Formula & Case & Theory & Remark & Result \\
\hline
the gas-phase dissociation GaH(NMe2)2 → Ga(NMe2)2 + H & - & B2GP-PLYP-D3(BJ)//ωB97X-D3(BJ) & not checked against measurements & bond dissociation energy at 0 K 3.42 eV \\
substitutional V at the W site in freestanding monolayer 2H-WS$_2$ under 4% biaxial tensile strain & - & rev-vdW-DF2 & a lower bound, as the guest's own compounds aren't counted; not checked against measurements & formation energy when neutral (W-rich, with V from bcc V) -0.20 eV; formation energy when neutral (S-rich, with V from bcc V) -2.55 eV \\
bare Pt(111) surface & reaction HfCp2Me2 → C12H15Hf* + H* (by C-H scission; HfCp2Me2 = bis(cyclopentadienyl)dimethylhafnium), 1.07 nm² supercell & optB88-vdW//r2SCAN+rVV10 & r2SCAN+rVV10 missed its lab check on barriers; its electronic state is in doubt & transition-state energy (relative to the separated reactants) -1.26 eV \\
unsupported (110) nanosheet comprising 7 cationic layers of m-ZrO$_2$ (P21/c) & uncovered surfaces & r2SCAN+rVV10 & not checked against measurements & mean cation Bader charge in cation layer 1 (counted from the face with the higher vacuum level) 2.58 e; mean cation Bader charge in cation layer 2 (counted from the face with the higher vacuum level) 2.66 e; mean cation Bader charge in cation layer 3 (counted from the face with the higher vacuum level) 2.68 e; mean cation Bader charge in cation layer 4 (counted from the face with the higher vacuum level) 2.67 e; mean cation Bader charge in cation layer 5 (counted from the face with the higher vacuum level) 2.67 e; mean cation Bader charge in cation layer 6 (counted from the face with the higher vacuum level) 2.65 e \\
hydrogen at the coincidence-lattice interface of rhodium (111) with the titanium-terminated (111) face of TiN & one impurity atom per 1.00 nm², near-coincidence match of 16:13 surface cells, in-plane rotation 13.9°, misfit accommodated by straining TiN -0.4% and -0.4% & PBEsol & the same calculation in r2SCAN missed its lab check; an idealized interface, with no sites tried inside the TiN; the conductor would break within itself first & Rice-Wang change in the work of separation per solute atom (negative if embrittling) (solute on the Rh fracture surface) -0.50 eV \\
an adlayer of atomic B on W(110) & 1.14 nm² cell & RPBE//rev-vdW-DF2 & - & mean formation energy per adsorbate (0.9 per nm², against BH3(g) and H2(g)) -1.02 eV; mean formation energy per adsorbate (5.3 per nm², against BH3(g) and H2(g)) -1.35 eV; mean formation energy per adsorbate (7.9 per nm², against BH3(g) and H2(g)) -1.36 eV; mean formation energy per adsorbate (14.9 per nm², against BH3(g) and H2(g)) -1.24 eV; mean formation energy per adsorbate (16.7 per nm², against BH3(g) and H2(g)) -1.22 eV; mean formation energy per adsorbate (23.7 per nm², against BH3(g) and H2(g)) -1.21 eV \\
the gas-phase ion-pair formation e⁻ + RuF2(CO) → RuF(CO)⁺ + F⁻ + e⁻ & - & PBE0-D3(BJ)//ωB97X-D3(BJ) & not checked against measurements; a ground state's spin is unsure & thermochemical threshold energy at 0 K 9.73 eV \\
amorphous InGaZnO4 of low density (5.24 g/cm³) & Ga atom (neighbours O at 1.85, 1.86, 1.88 and 1.91 Å; nearest metal Ga at 3.00 Å; 4.52 Å from the defect) at an O vacancy (charge +1; the missing O was bonded to 2 Ga and 1 Zn; nearest metals Ga at 1.6 Å, Ga at 1.8 Å, Zn at 2.0 Å, Zn at 3.1 Å and Ga at 3.7 Å) & LAK on r2SCAN geometries & a learned potential made the glass; this form is never the stable one in HSE06 & net s spin on the atom (in its PAW sphere) 0.003 electrons; net p spin on the atom (in its PAW sphere) 0.004 electrons; net d spin on the atom (in its PAW sphere) 0.002 electrons \\